Calculated properties

Calculations on Ba4PdRe2O12 [C2/m] with r2SCAN yield an O 2p orbital occupancy per atom of 5.0 and a band center ε_2p − E_VBM of occupied O states of -3.24 eV. Calculations on Ba2Pd6GeBi [C2/m] with r2SCAN yield a Ba 5p orbital occupancy per atom of 6.0, a DOS-weighted average of E − EF over occupied Ba 5p states of -13.61 eV, a Pd 4d orbital occupancy per atom of 9.5, a DOS-weighted average of E − EF over occupied Pd 4d states of -2.74 eV, a Ge 4s orbital occupancy per atom of 1.4 and a DOS-weighted average of E − EF over occupied Ge 4s states of -9.32 eV. With r²SCAN+rVV10, we obtain for RbHg2TcBr8 [P-1] a Br 4p orbital occupancy per atom of 5.4 and a band center ε_4p − E_VBM of occupied Br states of -3.07 eV. Calculations on MoFeNi6 [P4/mmm] with r2SCAN yield a Mo 4d orbital occupancy per atom of 5.4, a DOS-weighted average of E − EF over occupied Mo 4d states of -3.63 eV, a Fe 3d orbital occupancy per atom of 6.5, a DOS-weighted average of E − EF over occupied Fe 3d states of -4.04 eV, a Ni 3d orbital occupancy per atom of 8.8 and a DOS-weighted average of E − EF over occupied Ni 3d states of -2.49 eV. Calculations on LaZnGa6 [P4/mmm] with r2SCAN yield a La 5d orbital occupancy per atom of 2.1, a DOS-weighted average of E − EF over occupied La 5d states of -3.01 eV, a La 4f orbital occupancy per atom of 0.2, a DOS-weighted average of E − EF over occupied La 4f states of -1.38 eV, a Zn 3d orbital occupancy per atom of 9.9 and a DOS-weighted average of E − EF over occupied Zn 3d states of -8.14 eV. With r2SCAN, we obtain for Ga2SeS2 [Cc] a Ga 4s orbital occupancy per atom of 1.0, a band center ε_4s − E_VBM of occupied Ga states of -7.44 eV, a Ga 4p orbital occupancy per atom of 1.7, a Se 4p orbital occupancy per atom of 4.4, a band center ε_4p − E_VBM of occupied Se states of -2.61 eV and a S 3p orbital occupancy per atom of 4.6. Calculations on K4La3PuO8 [R-3m] with r²SCAN+U yield a Pu 6d orbital occupancy per atom of 1.2, a band center ε_6d − E_VBM of occupied Pu states of -3.76 eV, a Pu 5f orbital occupancy per atom of 5.2, a band center ε_5f − E_VBM of occupied Pu states of -0.57 eV, an O 2p orbital occupancy per atom of 4.9 and a band center ε_2p − E_VBM of occupied O states of -3.32 eV. With r2SCAN, we obtain for MgZr2Ga [P4/mmm] a Zr 4d orbital occupancy per atom of 3.3, a DOS-weighted average of E − EF over occupied Zr 4d states of -1.53 eV, a Ga 4s orbital occupancy per atom of 1.2, a DOS-weighted average of E − EF over occupied Ga 4s states of -6.68 eV, a Ga 4p orbital occupancy per atom of 2.7 and a DOS-weighted average of E − EF over occupied Ga 4p states of -2.35 eV. With r²SCAN+U, we obtain for Rb5Pu2F12 [C2/m] a F 2p orbital occupancy per atom of 5.6 and a DOS-weighted average of E − EF over occupied F 2p states of -4.88 eV. With r²SCAN+rVV10, we obtain for Bi2ZnTiO6 [Cm] a Bi 6s orbital occupancy per atom of 1.7, a band center ε_6s − E_VBM of occupied Bi states of -9.27 eV, a Bi 6p orbital occupancy per atom of 1.4, a band center ε_6p − E_VBM of occupied Bi states of -4.39 eV, a Zn 3d orbital occupancy per atom of 9.9 and a band center ε_3d − E_VBM of occupied Zn states of -4.91 eV. With r2SCAN, we obtain for La7Pt5In6Ge3 [P-6] a La 5d orbital occupancy per atom of 2.1, a DOS-weighted average of E − EF over occupied La 5d states of -2.42 eV, a La 4f orbital occupancy per atom of 0.2, a DOS-weighted average of E − EF over occupied La 4f states of -1.77 eV, a Pt 5d orbital occupancy per atom of 8.9 and a DOS-weighted average of E − EF over occupied Pt 5d states of -3.47 eV. With r2SCAN, we obtain for LiPb2SbS4 [Imma] a Pb 6s orbital occupancy per atom of 1.9, a DOS-weighted average of E − EF over occupied Pb 6s states of -7.63 eV, a Pb 6p orbital occupancy per atom of 1.5, a Sb 5s orbital occupancy per atom of 1.9, a DOS-weighted average of E − EF over occupied Sb 5s states of -8.79 eV and a Sb 5p orbital occupancy per atom of 2.3.